First-principles data

GaSbO4 (C2/m) by DFT-PBEsol (remark: without LO-TO splitting) → highest-frequency Γ mode without LO–TO splitting 892 cm⁻¹
tungsten diarsenide (C2/m), under biaxial strain of +1.2% in the (010) plane by DFT-PBEsol (remark: without LO-TO splitting) → highest-frequency Γ mode without LO–TO splitting 282 cm⁻¹
LaAuS₂ (P2₁/m) by PET-OMat-S (machine-learned potential) (remark: without LO-TO splitting) → highest-frequency Γ mode without LO–TO splitting 374 cm⁻¹
VAl (Cmmm) by DFT (r2SCAN) (remark: without LO-TO splitting) → highest-frequency Γ mode without LO–TO splitting 340 cm⁻¹
YLaPdCu (F4̄3m) by HISS (remark: without LO-TO splitting) → highest-frequency Γ mode without LO–TO splitting 138 cm⁻¹
FePtF₆ (R3̄), at the lattice parameters of CuPtF₆ by DFT (r2SCAN) (remark: without LO-TO splitting) → highest-frequency Γ mode without LO–TO splitting 525 cm⁻¹
Ca₄BiTe₂Br (I4/mmm) by PET-OMat-S (machine-learned potential) (remark: without LO-TO splitting) → highest-frequency Γ mode without LO–TO splitting 172 cm⁻¹
YCu4Zn2 (I4/mmm) by hybrid DFT (HSE06) (remark: without LO-TO splitting) → highest-frequency Γ mode without LO–TO splitting 257 cm⁻¹
MgLuAu₂Zn₂ (P3̄m1) by DFT-PBEsol (remark: without LO-TO splitting) → highest-frequency Γ mode without LO–TO splitting 254 cm⁻¹
Ca4La4IrRu (I4/mmm), +1% biaxial strain in the (001) plane, other dimensions held by DFT-PBEsol (remark: without LO-TO splitting) → highest-frequency Γ mode without LO–TO splitting 213 cm⁻¹
Ca₂AsPS₆ (R3) by rVV10 (remark: without LO-TO splitting) → highest-frequency Γ mode without LO–TO splitting 531 cm⁻¹
In₂Al₄P₅As (P3m1) by DFT (r2SCAN) (remark: without LO-TO splitting) → highest-frequency Γ mode without LO–TO splitting 468 cm⁻¹